With DD-PBE0, we obtain for an O vacancy in amorphous InGaZnO4 (mean over sites, Fermi level at the conduction band minimum, against ½O2) (remark: a learned potential made the glass; not checked against measurements; some of its traps are shallow in r2SCAN, and may ionise in a larger cell) an E_f (q = 0) of 3.57 eV. With rev-vdW-DF2, we obtain for CH3C(C)CH2_ads on ruthenium (0001) (remark: this method missed its lab check) a formation energy ΔEf with respect to gaseous CH4 and H2 of 2.52 eV. Calculations on tailed-C7 adsorbed on Mo(110) (tailed-C7: a ring of six bare carbon atoms with a seventh on it) with RPBE//rev-vdW-DF2 (remark: the same calculation in rev-vdW-DF2 missed its lab check) yield a formation energy ΔEf with respect to gaseous CH4 and H2 of 10.91 eV.